First-principles data

W2Mo (Fmmm) (-1.5% uniaxial strain along [100]) was studied in PBE, where its calculated E$_{gap}$ equals 0.0 eV.